Simulation summary

rev-vdW-DF2 predicts that Ni(CH3NC(CH3)NCH2) adsorbed on Ni(111) has a shortest Ni_ads–Ni_surf distance of 2.28 Å, a nearest surface Ni distance from adsorbate C of 2.06 Å, a nearest surface Ni distance from adsorbate N of 1.86 Å, a maximum C-N bond length within the adsorbate of 1.46 Å, a C–C bond length in the adsorbate of 1.51 Å and a Ni–N bond length in the adsorbate of 1.86 Å.
rev-vdW-DF2 gives the Ni(CH3N(CH3)CH2C(CH3)O) fragment adsorbed on the (110) surface of NiAl terminated by both aluminum and nickel a shortest Ni_ads–Ni_surf distance of 2.35 Å, a nearest surface Al distance from adsorbate Ni of 2.40 Å, a nearest surface Al distance from adsorbate O of 1.82 Å, a Ni–C bond length in the adsorbate of 2.00 Å, a longest C-C bond length in the adsorbate of 1.53 Å and a C–O bond length in the adsorbate of 1.36 Å.